DFT results

ZrCl4 adsorbed on H-terminated Ge(100)-(2×1) with one H per dimer atom (molecularly adsorbed at 0.78 per nm²) was studied in r2SCAN+rVV10, where its shortest bond from adsorbate Zr to surface H equals 2.35 Å and its largest change in Zr-Cl bond length on adsorption equals 0.025 Å.